Cu4Cd2Si2Te3Se5 (space group Cm) / PBEsol / energy of mixing from Cu2CdSiTe4 and Cu2CdSiSe4 in the Aem2 structure 12.97 meV/atom